Computed values

When Y3Fe7Al2 (R-3m) is calculated with r2SCAN meta-GGA, the bulk modulus B is 94 GPa.